First-principles data

HISS predicts that H interstitial near the amorphous HfO2/amorphous InGa3Zn2O8 interface (host a-InGa3Zn2O8, depth from interface 1: 6.3 Å, bonded neighbors: 1 O at q = +1, 1 Ga and 1 Zn at q = -1) (remark: one site in one model; one charge is only metastable; the glass itself may hold the carrier; includes a wider rearrangement of the stack; not converged with the cell's size; the same calculation in HSE06 missed its lab check) has an E_t − E_v (+1/-1), a-InGa3Zn2O8 of 4.35 eV.

TASK predicts that H interstitial near the amorphous Al2O3/amorphous InGa3Zn2O8 interface (0.6 Å from interface 1 in a-InGa3Zn2O8, bonded to 1 O for q = +1 and to 1 Zn for q = -1) (remark: one site in one model; the glass itself may hold the carrier; the same calculation in HSE06 missed its lab check) has an E_t − E_v (+1/-1), a-InGa3Zn2O8 of 2.55 eV.